HfW2TiO8 [Immm], (001) surface, 10.3 Å film; BEEF-vdW; D(E) averaged from about 0.2 eV below to about 0.2 eV above E_F: 0.505 states/eV per atom
Y2Sc4Sn3O2 [I4/mmm], As substituting for Sn (8-fold site), 1 in 9; optPBE-vdW (remark: doubtful: it includes the strain energy of another functional's geometry); ΔE_sub: -1.21 eV
Al₈RuOs₂Fe [Pm, monoclinic]; PET-OMat-S (machine-learned potential); ΔE_f: -0.45 eV/atom
RhPO₅ [C2/c, monoclinic], neutral V_O (site 2 of 3), 28-atom cell, from the pure elements; SevenNet-l3i5 (machine-learned potential); ΔE_f: 1.12 eV
Mg₃Rb₂GeP₄ [C222, orthorhombic], neutral Hᵢ, 30-atom cell, from the pure elements; DFT-r2SCAN; ΔE_f: 0.89 eV
Zn₅FeSc₆ [Immm, orthorhombic], (001) face, 13.7 Å film; DFT-PBEsol; surface energy per unit area: 1.42 J/m^2
Ti6O7 [C2/m]; DFT-r2SCAN; D(E) averaged from about 0.4 eV below to about 0.4 eV above E_F: 0.390 states/eV per atom
In3AlAsSb3 [P3m1], Sn substituting for Al, 1 in 4; DFT-HSE06; D(E) averaged from about 0.4 eV below to about 0.4 eV above E_F: 0.066 states/eV per atom
GaInMg₂Ba [I4mm, tetragonal], neutral Cᵢ, 25-atom cell; DFT-HSE06; D(E) averaged from about 0.4 eV below to about 0.4 eV above E_F: 0.413 states/eV per atom
V2HfMoO8 [Cmm2]; r2SCAN-L; net spin moment: 0.18 μB per atom
Ni₂PtCo₃Fe₄ [P4mm, tetragonal], (110) face, 8.0 Å film; DFT-HSE06 (remark: doubtful: it includes the strain energy of another functional's geometry); surface energy per unit area: 2.08 J/m^2
Rh3Ni2CuAl6 [C2/m], Ag substituting for Rh (site 1 of 2), 1 in 9; DFT-r2SCAN; lattice parameter a: 8.372 Å; cell length b: 5.899 Å; c: 6.615 Å; average of the 8 shortest interatomic distances from the doping site: 2.617 Å; ΔV/V (per-atom volumes): 1.112 %
CuYGdO₄ [Cmcm, orthorhombic]; DFT-PBEsol; D(E) averaged from about 0.4 eV below to about 0.4 eV above E_F: 0.135 states/eV per atom; spin polarization near E_F: 14.86 %; maximum site-projected spin moment: 6.841 Bohr magnetons
AuPd₂Zr₂ [Cmcm, orthorhombic], (001) face, 7.3 Å film; DFT-r2SCAN; mean nearest-neighbour (NN) spacing: 2.731 Å; film thickness (nucleus to nucleus): 4.841 Å; minimum nearest-neighbour distance: 2.664 Å
Rh₂SrAs₂ [I4/mmm, tetragonal], (100) face, 8.1 Å film; SevenNet-0 (machine-learned potential); surface energy per unit area: 0.83 J/m^2
Li₄NCl [C2/m, monoclinic], under -1.5% of biaxial strain in the (10-10) plane (on the ordered crystal's own axes); DFT-r2SCAN; calculated largest energy gap near the Fermi level: 2.171 eV; calculated E_LUMO − E_HOMO: 2.171 eV
GaCuCl₂I₂ [P1, triclinic], neutral V_I (site 2 of 2), 36-atom cell, from the pure elements; DFT (LDA) (remark: doubtful: it includes the strain energy of another functional's geometry); ΔE_f: 2.72 eV
Ga₃Co₄Ge [P4/mmm, tetragonal], (110) face, 8.0 Å film; HSE12; net spin moment: 0.78 μB per atom
Nb₂SnBaO₈ [C2/m, monoclinic], (100) face, 9.0 Å film; DFT-HSE06; mean nearest-neighbour (NN) spacing: 1.885 Å; film thickness (nucleus to nucleus): 8.222 Å; minimum nearest-neighbour distance: 1.719 Å
SnCdGe₂O₇ [Imma, orthorhombic]; BEEF-vdW; calculated largest energy gap near the Fermi level: 1.019 eV; calculated E_LUMO − E_HOMO: 1.019 eV
Zn₆Au₃Ca₂ [P6̄2m, hexagonal]; DFT-r2SCAN; atomic volume: 19.2 Å^3/atom
Mn₂K₂RbF₇ [I4/mmm, tetragonal]; DFT-PBEsol (remark: not the ground state); maximum site-projected spin moment: 4.308 Bohr magnetons
Ti₄O [Pmmm, orthorhombic], neutral V_O (site 1 of 3), 30-atom cell, Ti-rich; DFT-r2SCAN; ΔE_f: 0.00 eV
Pd₇Ti [C2/m, monoclinic], Au_Pd (next to 12 Pd), 1 in 28; DFT-HSE06; ΔE_sub: -0.15 eV
Sc₆O₅ [C2/m, monoclinic]; DFT-HSE06; calculated energy band gap: 0.00 eV
Nb₂Ti₃C₄ [C2/m, monoclinic]; DFT-r2SCAN; ΔE_f: -0.92 eV/atom
zirconium disulfide [P6₃mc, hexagonal], Se_S (site 1 of 2), 1 in 16; r2SCAN+D3(BJ); lattice parameter a: 3.684 Å; c: 11.86 Å; average of the 3 shortest interatomic distances from the doping site: 2.685 Å; ΔV/V (per-atom volumes): 0.868 %
cubic Laves phase ytterbium dialuminide; HISS; D(E) averaged from about 0.4 eV below to about 0.4 eV above E_F: 0.412 states/eV per atom
TiAgAl5 [Cm]; DFT-PBEsol; D(E) averaged from about 0.4 eV below to about 0.4 eV above E_F: 0.484 states/eV per atom
CsMgTlCl6 [P312], (11-20) surface, 6.6 Å film; DFT-HSE06; surface energy per unit area: 0.10 J/m^2
In₆Y [P4/nbm, tetragonal], (100) face, 9.8 Å film; DFT (LDA) (remark: doubtful: it includes the strain energy of another functional's geometry); surface energy per unit area: 0.82 J/m^2
AuNb₃ [Pm3̄n, cubic], Sb_Nb, 2.08% Sb; r2SCAN+SOC; D(E) averaged from about 0.4 eV below to about 0.4 eV above E_F: 1.047 states/eV per atom